CuInSn intermetallic [F-43m, No. 216], (1 1 0) surface plane, 8.9 Å film; DFT (PBEsol) (remark: doubtful); density of states within about 0.2 eV of the Fermi energy 0.325 states/eV per atom
Mo5Al3 intermetallic [I4/mcm, No. 140], (0 0 1) surface plane, 11.1 Å film; DFT (r2SCAN); density of states within about 0.2 eV of the Fermi energy 0.639 states/eV per atom
La2PdNiCu intermetallic [P21/m, No. 11]; hybrid DFT (HSE06); density of states within about 0.2 eV of the Fermi energy 0.526 states/eV per atom
Ag2CuAl2 intermetallic [R-3m, No. 166]; HISS; density of states within about 0.2 eV of the Fermi energy 0.218 states/eV per atom